First-principles data

At the HSE06 level, Ti substituting for Y in delafossite YCuO2 (R-3m) (1 in 7) shows a calculated gap between filled and empty levels of 2.376 eV, a net spin moment of the cell of 1 μB and a largest spin moment on one atom of 0.880 μB.
At the HSE06 level, the Al_{Ga} defect in Mo3GaSe3 (molybdenum gallium selenide) (P63/m) (1 in 4) shows a calculated gap between filled and empty levels of 0.000 eV.